Computed values

Within HSE06 on r2SCAN geometries, an O atom (bonded to 2 In and 1 Ga; 3.17 Å from the defect) at an O vacancy holding one H (charge +1; as H on metal; the missing O was bonded to 2 In and 1 Ga; nearest metals Ga at 1.9 Å, In at 2.3 Å, In at 2.6 Å, Zn at 2.8 Å and In at 3.1 Å) in InGaZnO₄ (amorphous, quench rate = 270 K/ps) (remark: such values missed their lab check; a learned potential made the glass) is found to have a quadrupole coupling C_Q of ¹⁷O of 4.59 MHz.
An O atom (bonded to 2 In and 1 Ga; to 2 In, 1 Ga and 1 Zn without the defect; 3.05 Å from the defect) at interstitial H (charge +1; as a hydroxyl; nearest metals Ga at 2.5 Å, Ga at 2.6 Å, In at 2.9 Å, In at 3.3 Å and Zn at 3.5 Å) in In-Ga-Zn oxide (amorphous, 1:3:2 metal atomic ratio) was studied in HSE06 on r2SCAN geometries (remark: such values missed their lab check; a learned potential made the glass), where its quadrupole coupling C_Q of ¹⁷O equals 5.26 MHz.
An O atom (bonded to 3 In and 1 Zn; 2.83 Å from the defect) at an O vacancy holding one H (charge +1; as H on metal; the missing O was bonded to 4 In; nearest metals In at 2.1 Å, In at 2.1 Å, In at 2.4 Å, In at 2.5 Å and In at 3.6 Å) in amorphous In-Zn mixed oxide with a molar In-to-Zn ratio of 1:1 was studied in DFT-r2SCAN (remark: such values missed their lab check; a learned potential made the glass), where its quadrupole coupling C_Q of ¹⁷O equals 1.90 MHz and its field-gradient asymmetry η equals 0.68.
An O atom (bonded to 1 In and 2 Ga; 2.62 Å from the defect) at interstitial H (charge -1; as H on metal; nearest metals Ga at 1.7 Å, Ga at 1.8 Å, In at 2.7 Å, Zn at 3.0 Å and Ga at 3.3 Å) in amorphous In-Ga-Zn oxide (In:Ga:Zn = 2:1:2) was studied in DFT-r2SCAN (remark: such values missed their lab check; a learned potential made the glass; usually not the lowest form at this charge), where its quadrupole coupling C_Q of ¹⁷O equals 4.38 MHz and its field-gradient asymmetry η equals 0.53.
Within LAK on r2SCAN geometries, an O atom (bonded to 1 In, 1 Ga and 1 Zn; 2.79 Å from the defect) at an O vacancy (charge 0; the missing O was bonded to 2 In, 1 Ga and 1 Zn; nearest metals In at 1.7 Å, Zn at 1.9 Å, In at 2.5 Å, Ga at 2.6 Å and Zn at 3.5 Å) in In-Ga-Zn oxide (amorphous, 4:2:3 metal atomic ratio) (remark: such values missed their lab check; a learned potential made the glass; it may ionize in a larger cell) is found to have a quadrupole coupling C_Q of ¹⁷O of 4.93 MHz.
An O atom (bonded to 3 In at 2.03 to 2.17 Å) in In-Ga-Zn oxide (amorphous, 5:1:3 metal atomic ratio) (sample 4, generated by quenching, no defect introduced) was studied in HSE06 on r2SCAN geometries (remark: such values missed their lab check; a learned potential made the glass), where its quadrupole coupling C_Q of ¹⁷O equals 4.95 MHz.
An O atom (bonded to 2 In and 2 Zn at 2.03 to 2.18 Å) in In-Ga-Zn oxide (amorphous, 1:1:4 metal atomic ratio) (sample 2, generated by quenching, no defect introduced) was studied in r2SCAN with semicore states (remark: such values missed their lab check; a learned potential made the glass), where its quadrupole coupling C_Q of ¹⁷O equals -2.12 MHz.
Within LAK on r2SCAN geometries, an O atom (bonded to 3 Ga; 3.17 Å from the defect) at an O vacancy holding one H (charge +1; as H on metal; the missing O was bonded to 1 In and 3 Ga; nearest metals Ga at 2.0 Å, In at 2.3 Å, Ga at 2.4 Å, Ga at 2.9 Å and In at 3.6 Å) in amorphous In-Ga mixed oxide with a molar In-to-Ga ratio of 1:5 (remark: such values missed their lab check; a learned potential made the glass) is found to have a quadrupole coupling C_Q of ¹⁷O of 6.36 MHz.